Calculated properties

* orthorhombic BaMg$_{2}$F$_{7}$ (space group Cmmm): r2SCAN formation enthalpy -3.48 eV/atom
* cubic MgRhPtIn (space group F$\bar{4}$3m): r2SCAN formation enthalpy -0.68 eV/atom